Computed values

r2SCAN+rVV10 run on bare Cu(111), reaction CoCp(CO)2 → Co(C5H5)(CO)* + CO* (CoCp(CO)2 = dicarbonyl(cyclopentadienyl)cobalt) at a full inhibitor layer of acetylacetone (enol) (bound by Hacac → C5H7O2* + ½ H2; 2.7 per nm²), less one molecule per cell,, 1.48 nm² cell (remark: an unconfirmed saddle; the inhibitors move aside, over an unknown barrier) finished: Bader charge of the reacting Cu atom at the transition state = 0.12 e, Bader charge of the reacting Co atom at the transition state = 0.56 e, Bader charge of the reacting C atom at the transition state = 0.65 e